Computed values

Formula	Space group	System	Method	Remark	Result
Sr2Ca3Sb4	P21/c	at 600 K	r2SCAN+rVV10	-	lattice thermal conductivity (a) 0.46 W/(m K); lattice thermal conductivity (b) 0.49 W/(m K); lattice thermal conductivity (c) 0.48 W/(m K)
MnTi2O5	Cmcm	at 300 K	r2SCAN+U	-	lattice thermal conductivity (a) 7.4 W/(m K); lattice thermal conductivity (b) 5.8 W/(m K); lattice thermal conductivity (c) 6.4 W/(m K)
Ca3Si9B36C	#160	evaluated at temperature T = 300 K	r2SCAN	-	lattice thermal conductivity 35 W/(m K); isotopically pure lattice thermal conductivity 37 W/(m K); lattice thermal conductivity in 100 nm grains 9.9 W/(m K); lattice thermal diffusivity 16 mm²/s; isochoric heat capacity 2.18 MJ/(m³ K); heat capacity weighted anharmonic linewidth percent of frequency 0.27
Sc5Si3	#193	evaluated at temperature T = 600 K	r2SCAN	metallic, and in good metals electrons carry most of the heat; by r2SCAN, their part is 7.9 W/(m K) at 300 K; the lattice part leaves out scattering by electrons, so may be too high	lattice thermal conductivity (a) 3.6 W/(m K); lattice thermal conductivity (b) 3.6 W/(m K); lattice thermal conductivity (c) 2.6 W/(m K)
MnHfO3	#148	evaluated at temperature T = 300 K	r2SCAN+U	-	lattice thermal conductivity (a) 6.9 W/(m K); lattice thermal conductivity (b) 6.9 W/(m K); lattice thermal conductivity (c) 5.7 W/(m K)
ordered Mg0.75Zn0.25S	#215	evaluated at temperature T = 300 K	r2SCAN	-	lattice thermal conductivity 18 W/(m K); isotopically pure lattice thermal conductivity 19 W/(m K); lattice thermal conductivity in 100 nm grains 9.3 W/(m K); lattice thermal diffusivity 11 mm²/s; isochoric heat capacity 1.67 MJ/(m³ K); heat capacity weighted anharmonic linewidth percent of frequency 0.78
PbMgF6	R-3	at 600 K	r2SCAN	-	lattice thermal conductivity 2.4 W/(m K); isotopically pure lattice thermal conductivity 2.4 W/(m K); lattice thermal conductivity in 100 nm grains 2.1 W/(m K); lattice thermal diffusivity 0.84 mm²/s; isochoric heat capacity 2.88 MJ/(m³ K); heat capacity weighted anharmonic linewidth percent of frequency 7.6
CaMnFeF6	#102	evaluated at temperature T = 300 K	r2SCAN+U	-	lattice thermal conductivity 3.6 W/(m K); isotopically pure lattice thermal conductivity 3.6 W/(m K); lattice thermal conductivity in 100 nm grains 3.1 W/(m K); lattice thermal diffusivity 1.3 mm²/s; isochoric heat capacity 2.65 MJ/(m³ K); heat capacity weighted anharmonic linewidth percent of frequency 4.5
PtGaCrO6	#102	evaluated at temperature T = 600 K	r2SCAN	metallic, and in good metals electrons carry most of the heat; the lattice part leaves out scattering by electrons, so may be too high	lattice thermal conductivity (a) 8.7 W/(m K); lattice thermal conductivity (b) 8.7 W/(m K); lattice thermal conductivity (c) 11 W/(m K)
BaSrSi	#62	evaluated at temperature T = 300 K	r2SCAN	-	lattice thermal conductivity 1.2 W/(m K); isotopically pure lattice thermal conductivity 1.2 W/(m K); lattice thermal conductivity in 100 nm grains 0.96 W/(m K); lattice thermal diffusivity 1.1 mm²/s; isochoric heat capacity 1.11 MJ/(m³ K); heat capacity weighted anharmonic linewidth percent of frequency 2.2
Ca2Cu2HfS5	#12	evaluated at temperature T = 300 K	r2SCAN	-	lattice thermal conductivity (a) 1.3 W/(m K); lattice thermal conductivity (b) 2.8 W/(m K); lattice thermal conductivity (c) 1.2 W/(m K)
InGeNbO6	#102	evaluated at temperature T = 300 K	r2SCAN	-	lattice thermal conductivity (a) 11 W/(m K); lattice thermal conductivity (b) 11 W/(m K); lattice thermal conductivity (c) 11 W/(m K)